First-principles data

Calculations on the (001) surface of Ca2CdO3 [Immm] (10.0 Å film) with HSE06 yield a computed minimum vertical band gap of 2.579 eV.
Calculations on a neutral Cu-on-Lu antisite in Cu2LuO4 [#88] (28 atoms per supercell, pure elements as reference) with SevenNet-0 (machine-learned potential) yield a defect formation energy of 9.02 eV.
With r2SCAN, we obtain for Hg15BiO16 [Cm] a computed widest gap in the density of states around E_F of 0.689 eV and a computed energy separation between the highest filled and lowest empty states of 0.000 eV.
With AM05, we obtain for substitutional Ag on the Zr site in Ruddlesden-Popper ZrBa2O4 (substituted fraction x = 1/5) a total magnetic moment per cell of 1 Bohr magnetons and a highest spin moment of any atom of 0.318 Bohr magnetons.